{"compound": "In4TeS", "space_group": "C2/m", "method": "BLYP", "D(E) averaged from about 0.4 eV below to about 0.4 eV above EF [states/eV per atom]": 0.224}